Calculations on BrGaS (Pca2_1, orthorhombic) with HSE06+D3 yield a net magnetization of 0.00 Bohr magnetons per atom.
With hybrid DFT (HSE06), we obtain for Cu2In2S5Zn (Cm, monoclinic) a net magnetization of 0.00 Bohr magnetons per atom.